First-principles data

Pb₂Sn₂HgS₅ in Cm (Cm ordering, 50% unlike pairs) was studied in r²SCAN, where its ΔE relative to the Cm ordered structure (14% unlike pairs) equals -2.858 meV per atom.